DFT results

We ran r²SCAN+rVV10 on aluminum (110) surface, bare before adsorption, with 6.7 × 10¹⁴ H atoms/cm² adsorbed (0.90 nm² cell) (remark: a rebuilt layer, which a real surface needn't reach; from a provisional projection) and found that its ICOHP_avg before modification (unbroken backbonds to Al neighbors, lifted surface Al coordinated to 5 added H) is -2.68 eV and its average back-bond ICOHP after modification (intact bonds to Al only, lifted surface Al coordinated to 5 added H) is -0.80 eV.